First-principles data

MgV2O6 (C2) by r2SCAN → theoretical density 2.41 g cm⁻³, formation energy with respect to competing phases 54 meV/atom, energy of cohesion 5.74 eV/atom
antiperovskite tetrairon nitride by r2SCAN → theoretical density 7.24 g cm⁻³, formation energy with respect to competing phases 18 meV/atom, energy of cohesion 4.75 eV/atom, DOS at the Fermi level 0.48 per eV per atom; vs measured: density = 7.21 g/cm³ (roaldite, γ')
Fe3As (Pm-3m) by r2SCAN → theoretical density 7.89 g cm⁻³, energy of cohesion 4.27 eV/atom, DOS at the Fermi level 0.388 per eV per atom
Tc2LaRbO6 (P4/mmm) by r2SCAN → theoretical density 6.79 g cm⁻³, energy of cohesion 5.72 eV/atom